Computed values

With r2SCAN, with HSE06's ε∞, we obtain for SrIr2O6 (P-31m) a top of the phonon spectrum at Γ with the LO–TO correction applied of 671 cm^-1.

Calculations on Ba8Sr8Ca7GdMo8O47N (P1) with r2SCAN, with HSE06's ε∞ yield a top of the phonon spectrum at Γ with the LO–TO correction applied of 952 cm^-1.

Calculations on CaAg3F6 (Cmmm) with r2SCAN, with HSE06's ε∞ yield a top of the phonon spectrum at Γ with the LO–TO correction applied of 486 cm^-1.

Calculations on Ca2GdTaO6 (P2_1/c) with r2SCAN, with PBEsol's ε∞ yield a top of the phonon spectrum at Γ with the LO–TO correction applied of 780 cm^-1.